trigonal TiV2S4Se2 in P3m1, lattice parameters set to V2CrS4Se2 values by r2SCAN+rVV10 -> net magnetization 0.22 Bohr magnetons per atom